First-principles data

formula; symmetry; case; method; remark; Seebeck coefficient at 600 K (doping 1e+18 per cm³) [μV/K]; Seebeck coefficient at 600 K (doping 1e+19 per cm³) [μV/K]; Seebeck coefficient at 600 K (doping 1e+20 per cm³) [μV/K]; Seebeck coefficient at 600 K (doping 1e+21 per cm³) [μV/K]
ZrSrSi₃O₉; No. 188; electrons; HSE06+SOC; -; -566; -371; -198; -118
anti-Ruddlesden–Popper Ba₄As₂O; No. 139; holes; r²SCAN+SOC; The undoped crystal's own electrons and holes change the coefficient by 10 μV/K or more up to 10¹⁸ per cm³ at 900 K, and the second set's often at heavier doping and lower temperature too. Those values hang on the gap, and on giving electrons and holes the same relaxation time. r2SCAN usually makes a gap too narrow. HSE06 gives these bands a gap of 1.13 eV; 560; 366; 207; 116